Formula; Space group; System; Functional; Remark; E_f [eV per atom]
Sn₄Zn₄Te₃Se₅; Cmm2; Cmm2-ordered, unlike-pair fraction 42%; BEEF-vdW; doubtful: it includes the strain energy of another functional's geometry; -0.37
SbN₂F₅; Immm; -; DFT-LDA; doubtful: it includes the strain energy of another functional's geometry; -1.81
Si4CSn3; R3m; -; r2SCAN meta-GGA; -; 0.59
Rb₃CrSe₄; I-43m; -; DFT (PBEsol); -; -0.80